## regular Hf atom (as a self-trapping site) near the interface of La-doped HfO2/SiO2 on Si(001), first SiO$_{2}$/a-HfO$_{2}$ interface (no. 2), 0.7 Å inside the HfO$_{2}$, site coordination 5 O
TASK results
remark: one site in one model; shallow levels aren't counted
stable charge q for E$_{V}$ ≤ E$_{F}$ ≤ E$_{C}$ of Si: 0.00 e

## non-crystalline In–Ga–Zn oxide with [In]:[Ga]:[Zn] = 3:2:1, O atom (bonded to 3 In and 1 Ga; 2.64 Å from the defect) at interstitial H (charge +1; as a hydroxyl; nearest metals Ga at 2.5 Å, In at 2.6 Å, Ga at 2.6 Å, In at 2.7 Å and In at 2.8 Å)
DFT (r2SCAN) results
remark: not checked against measurements; a learned potential made the glass; without the cell's charged background, about 0.2 eV higher per unit of positive charge; with the core hole its sign may differ
initial-state oxygen 1s core-electron binding energy minus its mean value in the film without defects: 0.52 eV
initial-state O 1s core-level binding energy shift relative to the same atom in the defect-free structure: 0.15 eV

## amorphous In-Ga-Zn oxide (In:Ga:Zn = 3:1:2), interstitial H (charge 0; as H on metal; nearest metals Zn at 1.8 Å, In at 2.3 Å, In at 2.8 Å, Zn at 3.0 Å and Ga at 3.1 Å)
hybrid DFT (HSE06) results
remark: not checked against measurements; a learned potential made the glass; the structure isn't a minimum in HSE06
energy relative to the mean of the two neighbouring charge states, positive if this form is never stable, counting only the hydride at -1: 1.92 eV

## clean m-HfO$_{2}$(-111), surface Hf atom (bonded to 6 O, and to Cl of the adsorbate; 1.4 Å below the adsorbate-free surface's top heavy atom; one of 4 alike) beside reacted WCl6 (split into Cl5W (on Hf and O) and Cl (on Hf)), coverage 0.76 × 10¹⁴ cm⁻²
PBEsol ΔSCF on r2SCAN+rVV10 geometries results
remark: its lab check passed, but had no case like this; other products may be lower; less sure for a transition metal in a compound
XPS chemical shift of Hf 4f7/2 from the substrate component: -0.06 eV

## WC (tungsten carbide) [#187], Pt diffusion via vacancies, occupying the C lattice site, associated with a missing C atom
DFT (r2SCAN) results
Bader charge of Pt in the lowest-energy configuration: -0.87 e
magnetic moment of Pt in the lowest-energy state: 0 μ_B
ground-state relaxation volume: 13.2 Å3
shortest Pt-W distance in the lowest-energy state: 2.40 Å
shortest Pt-C distance in the lowest-energy state: 2.45 Å

## amorphous Ga-Zn oxide (Ga:Zn = 1:2), O atom (neighbours Zn at 1.90 Å (which has 4 O), Zn at 1.93 Å (4 O), Zn at 1.98 Å (4 O), Zn at 2.08 Å (4 O)), defect-free, quenched sample 7, rearranged to a lower form, 1 eV broadening, energy scale calibrated to ZnO's measured peak
r2SCAN with a full core hole results
remark: not checked against measurements; a learned potential made the glass
O K-edge absorption cross section at the 1st of 4 peaks: 0.95 Mb
O K-edge XAS peak cross-section (peak 2 of 4): 0.89 Mb
O K-edge absorption cross section at the 3rd of 4 peaks: 0.57 Mb
O K-edge NEXAFS peak height (absolute cross section, 4th of 4 peaks): 0.45 Mb

## intermetallic TaAl$_{3}$ [#139], D0₂₂, ideal shear in the (001)[010] system, relaxed (other stresses zero)
DFT (r2SCAN) results
elastic strain energy per atom at a shear strain of 1.4%: 1.1 meV per atom
elastic strain energy per atom at a shear strain of 3.5%: 7.0 meV per atom
elastic strain energy per atom at a shear strain of 7%: 27.4 meV per atom
elastic strain energy per atom at a shear strain of 10.5%: 60.2 meV per atom
elastic strain energy per atom at a shear strain of 14%: 103.5 meV per atom
elastic strain energy per atom at a shear strain of 17.5%: 154.9 meV per atom

## reaction HCOOH* → HCO* + OH* on Ir(111) precovered with 1.9 hfac per nm², 1.61 nm² cell, hfac: hexafluoroacetylacetonate
r2SCAN+rVV10//rev-vdW-DF2 results
remark: the same calculation in rev-vdW-DF2 missed its lab check on clean surfaces' barriers; the layer rearranges into a higher form than its reference, and a lower one may exist
E$_{a}$,rev (from separately adsorbed products): 0.37 eV

## gas-phase formation of WO(C$_{2}$H$_{5}$)F$_{3}$ and Al(C$_{2}$H$_{5}$)$_{2}$F from WOF$_{4}$ and Al(C$_{2}$H$_{5}$)$_{3}$ via ligand exchange
transition-state theory with Eckart tunneling on r2SCAN-D4//ωB97X-D3(BJ) results
remark: not checked against measurements; overstated, as the saddle lies below the reactants
base-10 logarithm of the limiting high-pressure rate constant k$_{∞}$ in cm³ molecule⁻¹ s⁻¹ at 100 °C: -10.6
base-10 logarithm of the limiting high-pressure rate constant k$_{∞}$ in cm³ molecule⁻¹ s⁻¹ at 200 °C: -11.6
base-10 logarithm of the limiting high-pressure rate constant k$_{∞}$ in cm³ molecule⁻¹ s⁻¹ at 300 °C: -12.2
base-10 logarithm of the limiting high-pressure rate constant k$_{∞}$ in cm³ molecule⁻¹ s⁻¹ at 400 °C: -12.6

## amorphous In-Ga-Zn oxide (In:Ga:Zn = 3:1:1), Ga atom (bonded to 4 O; to 5 O without the defect; 3.91 Å from the defect) at an O vacancy (charge 0; the missing O was bonded to 2 In and 2 Zn; nearest metals In at 1.6 Å, In at 1.8 Å, Zn at 2.3 Å, Zn at 2.5 Å and Zn at 3.2 Å)
DFT (r2SCAN) results
remark: such values missed their lab check; a learned potential made the glass; includes a lasting rearrangement of the glass
⁷¹Ga quadrupole coupling constant (C_Q): -26.9 MHz
asymmetry parameter η of the electric field gradient tensor: 0.34

## amorphous In-Ga-Zn oxide (In:Ga:Zn = 2:1:3), O atom (neighbours Zn at 1.94 Å (which has 4 O), Zn at 2.00 Å (5 O), Zn at 2.04 Å (4 O), Zn at 2.17 Å (5 O)), defect-free, quenched sample 7, 1 eV broadening, energy scale calibrated to ZnO's measured peak
LAK with a full core hole on r2SCAN geometries results
remark: such values missed their lab check; a learned potential made the glass
O K-edge XANES onset energy at σ = 0.25 Mb: 531.70 eV
spectral centroid E$_{c}$ of the oxygen K-edge absorption in the range 528 to 548 eV: 538.31 eV
oxygen K-edge absorption peak energy (1st of 4 peaks): 534.7 eV
E$_{peak}$ (O K-edge XAS, 2nd of 4 peaks): 538.0 eV
O K-edge XANES peak position (peak 3 of 4): 540.6 eV
O K-edge NEXAFS peak position (4th of 4): 544.3 eV

## Si(110) surface with each topmost Si atom bonded to one F atom, etch step (*Si)(*SiF)2SiF + HCl(g) → (*Si)(*SiF)SiClF + *SiHF (HCl breaking the Si-Si chain bond), lateral cell size: 1.25 nm²
HSE06-D3(BJ)//r2SCAN+rVV10 results
remark: its k-points omit Γ, so the gap may be too wide
calculated HOMO–LUMO gap of the thin slab before the step, including surface states: 2.43 eV
pre-reaction highest occupied energy level of the slab with respect to vacuum: -7.38 eV
E$_{LUMO}$ − E$_{vac}$ of the slab before reaction: -4.95 eV
calculated band gap of the thin slab at the transition state, including surface states: 2.36 eV
calculated E$_{gap}$ (thin slab, incl. surface states, products adsorbed): 2.45 eV

## clean W(110) surface, F atom (bonded to W, and to W of the surface; one of 3 alike) of intact adsorbed WF6, coverage 0.88 × 10¹⁴ cm⁻²
RPBE ΔSCF on r2SCAN+rVV10 geometries results
remark: not checked against measurements; at best metastable, as a reacted form is lower
F 1s binding energy shift relative to F bonded to W in gas-phase WF$_{6}$ (work function of the adsorbate-free surface added): -3.60 eV

## cubic BAs [#216], Be-H pair (Be$_{\mathrm{B}}$–H$_{\mathrm{i}}$), ground-state structure at each charge state q
hybrid DFT (HSE06) results
remark: not checked against measurements
lowest principal elastic dipole moment at charge 0 (positive sign: defect expands the lattice): 6.9 eV
second-largest principal component of the elastic dipole tensor for charge state 0 (positive if the defect expands the lattice): 9.4 eV
largest principal value of the elastic dipole tensor in charge state 0 (positive for lattice expansion): 9.5 eV

## bare Cu(110) surface, ordered monolayer of the carboxylic acid C7H6O2 (R-COOH → RCOO* + ½ H2, R = phenyl), 3.72 molecules/nm², 1 per cell
BEEF-vdW on rev-vdW-DF2 geometries results
remark: this kind of calculation missed its lab check; such changes were mostly too negative; a thicker slab binds a little more weakly
work function shift ΔΦ on coating: -0.34 eV

## bare Ru(10-10) surface, ordered monolayer of the amine C4H11N (R-NH2 → RNH2*, R = butyl)
BEEF-vdW on rev-vdW-DF2 geometries results
remark: not checked against measurements; a small difference, which magnifies errors
reaction energy ΔE$_{r}$ per molecule inserted into the monolayer (from 3.49 to 4.36 molecules/nm², negative if downhill): -0.5 eV